unsupported 5-cation-layer HfO2 (-111) slab cleaved from the monoclinic P21/c phase, 2 O replaced by 2 F apiece on each surface per 44 Å² cell by r²SCAN+rVV10 (remark: not checked against measurements) -> mean interplanar spacing of cation planes 1 and 2 over both film surfaces, indexed from each surface inwards 3.142 Å, mean interplanar spacing of cation planes 2 and 3 over both film surfaces, indexed from each surface inwards 3.140 Å
polar o-phase (Pca21) ZrO2 (111) film with 5 layers of metal ions and vacuum on both sides, polar axis along c, 5 H2O adsorbed on each surface per 46 Å² cell by r²SCAN+rVV10 (remark: not checked against measurements) -> distance between cation planes 1 and 2, counting from the positively polarised side 2.994 Å, distance between cation planes 2 and 3, counting from the positively polarised side 2.990 Å, distance between cation planes 3 and 4, counting from the positively polarised side 2.986 Å, distance between cation planes 4 and 5, counting from the positively polarised side 2.975 Å
unsupported 8-cation-layer Hf0.5Zr0.5O2 (-101) slab cleaved from the monoclinic P21/c phase, alternating Hf and Zr planes, 1 HCl adsorbed per 35 Å² cell on each surface by r²SCAN+rVV10 (remark: not checked against measurements) -> mean interplanar spacing of cation planes 1 and 2 over both film surfaces, indexed from each surface inwards 1.871 Å, mean interplanar spacing of cation planes 2 and 3 over both film surfaces, indexed from each surface inwards 2.039 Å, mean interplanar spacing of cation planes 3 and 4 over both film surfaces, indexed from each surface inwards 1.986 Å, mean interplanar spacing of cation planes 4 and 5 over both film surfaces, indexed from each surface inwards 1.972 Å